Calculated properties

Calculations on Mg on Hf's site next to Si on Hf's site in HfZrO4 (Pc) (polar orthorhombic phase, Hf and Zr in alternate (001) planes, charge -2, atom: Mg with 7 O at 2.03 to 2.46 Å, part of the defect) with r2SCAN ΔSCF (remark: such values missed their lab check, which had only other elements; the frozen core may make Mg's shifts 10 to 20% too large) yield a Mg 2p XPS chemical shift vs. Mg on the Hf site (q = -2) of 0.18 eV, an initial-state component of the Mg 2p XPS chemical shift, referenced to magnesium substituting for hafnium in the -2 charge state of 0.18 eV and a core-hole screening contribution to the Mg 2p binding-energy shift with respect to substitutional Mg_Hf with charge -2 of 0.00 eV.
With RPBE, we obtain for Ti at the W(001)/TiN(001) coincidence interface (1 solute per 0.80 nm², 8:9 surface unit cell match, twist angle 45°, TiN strain -0.2% and -0.2%) (remark: the same calculation in r2SCAN missed its lab check; an idealized interface, with no sites tried inside the TiN) a solute-induced change in the work of separation per solute atom in the Rice-Wang model, solute on the W side after fracture (negative = embrittling) of -0.51 eV.
With DD-r2SCAN, we obtain for the point defect Zn(Y) in cubic Y2O3 (6-coordinate Y site, mean Y–O bond length 2.28 Å, spin-only moments 0 μB (charge -1) and 1 μB (charge -2)) (remark: it has rearranged away from the named sites; one charge is never the lowest (negative U); the host also self-traps holes; such values missed their lab check) a photon energy of vertical emission on hole capture at charge -2, if radiative of 4.48 eV.
With ωB97M-V/C-PCM//B3LYP-D4, we obtain for acid hydrolysis of the Ge–O bond in Ge(OH)3-OSiH3 (a cluster model of SiGe oxide) with aqueous H3O⁺ (A-type (associative) path, +1 explicit H2O, 1 M etchant) (remark: this method missed its lab check; with so few waters the separated reactants lie too high, so the etchant seems too reactive) a Gibbs free energy of the reactant complex relative to the separated reactants at 25 °C of 29.5 kJ/mol, a Gibbs energy change from the separated reactants to the first intermediate (adduct) at 25 °C of 54.4 kJ/mol, a Gibbs free energy change from the separated reactants to the second intermediate, an adduct, at 25 °C of 34.8 kJ/mol, a ΔG(isolated reactants → TS3) at 25 °C with Ge-O bond breaking and H transfer in TS3 of 47.3 kJ/mol and a Gibbs free energy of the product complex relative to the separated reactants at 25 °C of 47.8 kJ/mol.
With PBEsol ΔSCF on r2SCAN+rVV10 geometries, we obtain for a B atom (in BCl2; bonded to 2 Cl, and to 3 Co of the surface) of the adsorbed product of the step BCl3 → BCl2* + Cl* on pristine Co(0001) (adsorbate coverage of 1.19 per nm²) (remark: its lab check passed, but had no case like this; the product may have lower forms) a B 1s core-level binding energy relative to E_F (calibrated against one experimental peak) of 190.58 eV.
Calculations on a surface Al atom (bonded to F and 4 O, and to Cl of the adsorbate; 1.9 Å below the adsorbate-free surface's top heavy atom) beside intact adsorbed SiHCl3 on amorphous Al2O3 with 7.2 F per nm² (coverage 0.90 per nm²) with r2SCAN ΔSCF on r2SCAN+rVV10 geometries (remark: its lab check passed, but had no case like this; one small patch, and a learned potential made the glass; the surface is metastable, as it has a lower form; at best metastable, as a reacted form is lower) yield an Al 2p3/2 chemical shift referenced to the substrate's own Al 2p3/2 line of 0.75 eV, an Al 2p3/2 BE shift from the substrate line (initial-state part only) of 0.72 eV and a final-state component of the Al 2p3/2 CLS (referenced to the substrate line) of 0.03 eV.
Calculations on the point defect Ni(i) in Ta (P42/mnm, #136) with DFT-r2SCAN (remark: not checked against measurements) yield a solution energy of Ni relative to bulk Ni of 1.42 eV.
Calculations on a Si dangling bond (backed by three C) with added NH2 near the interface of nitrided SiO2 on the polar faces of 4H-SiC (0.7 Å into the 4H-SiC from interface 1, the Si face, (0001), of 4H-SiC against nitrided SiO2) with HISS (remark: one site in one model; the site was built around H, so may be tight; a lower structure may be missing; the passivant also bonds to other atoms; its rebonding leaves an atom further out short of a bond; its depth differs with its charge; not checked against measurements) yield a binding energy (positive if bound) relative to a free NH2 radical, charge +1 before and after of 0.36 eV.
Calculations on the pre-reactive complex for gas-phase ligand exchange between VOCl3 and AlI3 to form VOCl2I and AlClI2 (multiplicity: singlet) with ωB97X-D3(BJ) yield an entropy with respect to the infinitely separated reactants (298 K, 1 bar) of -161.4 J/(mol K), an additional inter-reactant O–Al bond distance of 1.96 angstrom, a MBO of the extra O–Al bond between the two reactants of 0.48 and a sum of Hirshfeld charges on the atoms of the first reactant of 0.23 e.
Calculations on the aqueous oxidation of the Si-H bond of Si(OSiH3)(SiH3)2-H (a cluster model of silicon's native oxide) by peracetic acid with HF (stepwise oxidation mechanism, with 3 additional explicit waters, etchant as a preformed complex at 1 M) with ωB97M-V/SMD//B3LYP-D4 (remark: this method missed its lab check) yield a Gibbs free energy of activation ΔG‡ at 25 °C for the greatest climb from the reactants or any previously reached minimum of 109.5 kJ/mol and a log10 of the Eyring rate constant per bond (s⁻¹) at 25 °C and 1 M preassociated etchant of -6.4.
Calculations on polar orthorhombic Hf0.5Zr0.5O2 (No. 29) with 3.12% of the anions replaced by N and 1.56% of the O sites vacant to balance charge ((001)-oriented film at -2% epitaxial strain, biaxial, one Hf16Zr16O61N2 special quasirandom structure, uniform switching through the t-phase) with DFT-r2SCAN (remark: the same calculation in r2SCAN+rVV10 missed its lab check; real films switch at far lower fields) yield an intrinsic switching field from the maximum slope of the energy path, forward of 13.2 MV/cm and a theoretical intrinsic coercivity from the steepest slope of the polarization-reversal path, backward of 10.0 MV/cm.
Calculations on a free-standing 0.76 nm diameter [100] nanowire of TaC (tantalum carbide) (Fm-3m, #225) (18 atoms per unit cell, composition Ta9C9, T = 300 K, transport along the wire axis) with DFT-r2SCAN (remark: not checked against measurements) yield a ballistic electrical conductance for a chemical potential shift of -0.2 eV of 6.24 G₀, a ballistic electrical conductance for a chemical potential shift of -0.1 eV of 5.45 G₀, a ballistic electrical conductance for a chemical potential shift of +0.1 eV of 5.00 G₀ and a ballistic electrical conductance for a chemical potential shift of +0.2 eV of 5.02 G₀.
Calculations on the reaction Cu(hfac)(vtms)* → Cu(CF3C(O)CC(CF3)O)(vtms)* + H* on Cu(111) (hfac: hexafluoroacetylacetonate, vtms: vinyltrimethylsilane, SiC5H12) with RPBE//rev-vdW-DF2 (remark: this method puts whole depositions too far uphill) yield a Δ_rE for separately adsorbed species of 0.82 eV.
Calculations on gaseous Re(O)H (name: hydridooxorhenium) with binary-encounter-Bethe (BEB) theory on G0W0 levels//ωB97X-D3(BJ) (remark: not checked against measurements; a ground state's spin is unsure) yield a Maxwellian electron-impact ionization rate coefficient at T_e = 2 eV of 4.7e-16 m³/s, a Maxwellian electron-impact ionization rate coefficient at T_e = 3 eV of 3e-15 m³/s, a Maxwellian electron-impact ionization rate coefficient at T_e = 5 eV of 1.5e-14 m³/s and a Maxwellian electron-impact ionization rate coefficient at T_e = 10 eV of 6.6e-14 m³/s.
With G0W0@ωB97X-D3(BJ)//ωB97X-D3(BJ), we obtain for gaseous B(AsH3) (name: (arsine)boron) (remark: not checked against measurements) an ionisation energy of occupied level 7, counted from the highest, degenerate levels grouped of 14.7 eV and an ionisation energy of occupied level 8, counted from the highest, degenerate levels grouped of 21.7 eV.
With DFT-HSE06, we obtain for the Lu(Hf)–Ti(Hf) complex in baddeleyite-type HfO2 (charge +1, spin 1, about C1 symmetry, nucleus: O with 1 Ti at 2.08 Å and 2 Hf at 2.23 to 2.27 Å, with the most spin) a ¹⁷O HFC principal value A_ii (lowest in magnitude) of 36.5 MHz, an oxygen-17 hyperfine interaction tensor eigenvalue with the middle absolute value of 37.4 MHz, a largest-magnitude principal value of the ¹⁷O hyperfine tensor of -147 MHz and a core contribution to the ¹⁷O Fermi contact term of 52.7 MHz.
Calculations on the gas-phase dissociative ionization e⁻ + As(SMe)3 → As(SMe)2 + SMe⁺ (rearranged) + 2 e⁻ with PBE0-D3(BJ)//ωB97X-D3(BJ) (remark: not checked against measurements) yield a thermochemical threshold E_th(0 K) of 10.45 eV.
With harmonic transition-state theory on rev-vdW-DF2, we obtain for the reaction Hf(MeCp)2* → Hf(MeCp)* + (MeCp)* on Si-terminated HfSi(210) (axes b < c < a) (remark: this method missed its lab check on barriers) a base-10 logarithm of the forward reaction rate constant in s⁻¹ at 200 °C of 4.5, a base-10 logarithm of the forward reaction rate constant in s⁻¹ at 300 °C of 6.0, a base-10 logarithm of the forward reaction rate constant in s⁻¹ at 400 °C of 7.1 and a log10 of the reverse rate constant in s⁻¹ at 300 °C, per site at unit coverages of 3.7.
Calculations on F-43m BP containing 6.7×10²⁰ cm⁻³ of Ge_P defects (1.56% of P sites) (neutral dopants in a periodic supercell, undoped r2SCAN lattice parameters, without SOC) with TASK on r2SCAN geometries (remark: the same calculation in HSE06 missed its lab check) yield a calculated Δ(E_C − E_V) of the pristine host with the same density p of jellium-compensated holes of 0.010 eV, an optical mass m_opt with the acceptors replaced by host atoms and jellium at the same hole count of 0.354 m0 and an unscreened free-carrier plasma energy of the dopant-free host under p-type jellium doping to the same carrier concentration of 1.62 eV.
Calculations on the 8-formula-unit CaTiO3 perovskite supercell with 4 Na substituted for Ca and 4 Nb for Ti (one quasi-random structure, cell and atomic positions fully optimized) with HSE06 on r2SCAN+rVV10 geometries (remark: not checked against measurements; the perovskite cell's tilts and polarity may come from its cation order) yield an excess energy over a mechanical mixture of 0.5 perovskite CaTiO3 and 0.5 perovskite NaNbO3 of 51.6 meV per formula unit.
With r2SCAN+rVV10, we obtain for the etch step (*C)2(*CH)CH + HCl(g) → (*C)2(*CH)CCl + H2(g) (HCl replacing H) on diamond(100)-(2×1) with each dimer atom capped by one H (in-plane cell area of 1.01 nm²) a C-Cl distance at the transition state (a bond that the reaction forms) of 3.73 Å, a H-H distance at the transition state (a bond that the reaction forms) of 0.77 Å, a scissile Cl–H bond length in the transition structure of 2.17 angstrom, a scissile C–H bond length in the transition structure of 2.42 angstrom and a TS imag. freq. (lower limit) of 417 cm^-1.
With RPBE//r2SCAN+rVV10, we obtain for the reaction BH2* → BH* + H* (decomposition of an adsorbed fragment; the group's H moves to a surface Ge atom that is two bonds from its site, and its B atom bonds to a surface Ge atom that is bonded to its site) at the two atoms of one dimer (Ge-BH2 and Ge-H) on otherwise clean Ge(001)-2×1 with in-plane strain ε∥ = −3.0% (surface supercell of 2.41 nm²) (remark: not checked against measurements; the surface rearranged as it relaxed) a reaction energy to the product, at the best site found of -0.03 eV.
With ωB97M-V/SMD//B3LYP-D4, we obtain for the first transition state in the aqueous cleavage of the Si-Si bond of SiH(SiH3)2-SiH3 (a cluster model of silicon) by OH⁻ (4 further explicit waters, etchant at 1 mol/L, associative path; at this point: Si-O forms) a Wiberg index of the scissile Si–Si bond to the leaving group of 0.98, a net atomic charge of the silicon centre from intrinsic atomic orbitals of 0.17 e, a partial charge on the leaving silicon from intrinsic atomic orbital analysis of 0.39 e and a Wiberg bond order of the Si–O bond being formed of 0.23.
With r2SCAN+rVV10, we obtain for one Fe adatom at the A step of Ir(111), the step with a square microfacet a d(Ir)_min at the bottom of the step of 2.46 angstrom, a QTAIM charge at the foot of the step of 0.75 e and a Hirshfeld spin moment, absolute value, at the step's foot of 3.51 μ_B.
With DFT-HSE06, we obtain for a missing aluminum atom near the interface of Al0.5Ga0.5N coherently grown on GaN(0001) (6.0 Å into the Al0.5Ga0.5N from interface 2, the N-face (000-1) of GaN against Al0.5Ga0.5N, site bonded to 4 N) (remark: one site in one model; the defect moves or rebonds away from this site) a net magnetic moment (spin only) in charge state +2 of 1 μ_B, a minimum N–N distance across the vacancy (q = +2) of 1.42 angstrom and a largest atomic Hirshfeld spin population, on N, charge state +2 of 0.58 μ_B.
With optB88-vdW//rev-vdW-DF2, we obtain for the reaction Mo(C6H6)2* → Mo(cyclo[CCHCHCHCHCH])(C6H6)* + H* on Si-terminated tetragonal MoSi2(112) precovered with 6.1 Cl per nm² (A = 1.65 nm²) (remark: the same calculation in rev-vdW-DF2 missed its lab check on clean surfaces' barriers; the surface itself rearranges; the layer rearranges into a higher form than its reference, and a lower one may exist; the search may have missed a lower arrangement of the layer; may include a further rebuilding of the surface; any barrier to entering the layer is left out; only an estimate, as no saddle converged) an apparent activation energy relative to the gas-phase reactant of -0.22 eV.
Calculations on dissociation of adsorbed NbI5 into NbI4* and I* on Si-terminated NbSi2(10-12) bearing 6.5 CH3 per nm² (A = 1.53 nm²) with harmonic transition-state theory on rev-vdW-DF2 (remark: this method missed its lab check on clean surfaces' barriers; the barrier may be far too high, as the path may not begin at the reactant's lowest pose; the surface itself rearranges; the layer rearranges into a higher form than its reference, and a lower one may exist; may include a further rebuilding of the surface; may be too fast, as any rise to the separated fragments isn't counted) yield a log10(s_r) at 300 °C, with s_r the reactive sticking coefficient without blocking by the layer of -14.1.
With G0W0@ωB97X-D3(BJ)//ωB97X-D3(BJ), we obtain for gaseous SnH3(tBu) (name: (tert-butyl)trihydridotin) (remark: not checked against measurements) an ionisation energy of occupied level 8, counted from the highest, degenerate levels grouped of 16.8 eV, an ionisation energy of occupied level 9, counted from the highest, degenerate levels grouped of 18.4 eV, an ionisation energy of occupied level 10, counted from the highest, degenerate levels grouped of 22.4 eV and an ionisation energy of occupied level 11, counted from the highest, degenerate levels grouped of 25.3 eV.
With RPBE on r2SCAN+rVV10 geometries, we obtain for a ferroelectric o-phase (Pca21) Hf0.5Zr0.5O2 (001) layer between two grounded Ti-terminated TiN (111) contacts (8 cation planes (ordered alloy), rock-salt TiN under strain to fit the film, abrupt single-domain interfaces, polarization taken relative to cubic fluorite, W for the metal of the electrode's first plane at the top interface, polarized away from the top interface) (remark: not checked against measurements; the film became distorted at an interface; the reference film became distorted at an interface) a change in the top-interface n-type Schottky barrier height relative to the unmodified interface of 0.35 eV.
With rev-vdW-DF2 on r2SCAN+rVV10 geometries, we obtain for the reaction Hf-N + H2 → Hf-H + H-N of one molecule with one Hf-N bond in amorphous phase of Hf2Si2O5N2 (one low-product-energy Hf–N bond of 2.05 Å, attacked Hf with 3 N and 3 O neighbours, leaving N with 1 Si and 2 Hf neighbours, bond angles of 116° and 130° to it at the leaving N) (remark: not checked against measurements; a learned potential made the glass; the search is unsure in glasses with a metal) an energy of the pre-reaction complex relative to the gas-phase molecule and the bare glass of 0.43 eV.
Calculations on a C atom (bonded to 2 H, C and S) of intact adsorbed EtSH on clean (111)-oriented Cu2O surface (adsorbate coverage of 0.81 per nm²) with HSE06 ΔSCF on r2SCAN+rVV10 geometries (remark: not checked against measurements; another termination may be more stable; the surface is metastable, as it has a lower form; less sure, as electrons probably drifted into a level that the hole pulls down) yield a core-level C 1s binding-energy shift relative to C bonded to 2 H, C and S in gaseous EtSH of -0.48 eV.
With G0W0@ωB97X-D3(BJ)//ωB97X-D3(BJ), we obtain for gaseous Sb(NCO)3 (name: tris(isocyanato)antimony) (remark: not checked against measurements) an ionisation energy of occupied level 8, counted from the highest, degenerate levels grouped of 17.1 eV, an ionisation energy of occupied level 9, counted from the highest, degenerate levels grouped of 17.7 eV, an ionisation energy of occupied level 10, counted from the highest, degenerate levels grouped of 18.2 eV, an ionisation energy of occupied level 11, counted from the highest, degenerate levels grouped of 21.4 eV, an ionisation energy of occupied level 12, counted from the highest, degenerate levels grouped of 29.1 eV and an ionisation energy of occupied level 13, counted from the highest, degenerate levels grouped of 34.3 eV.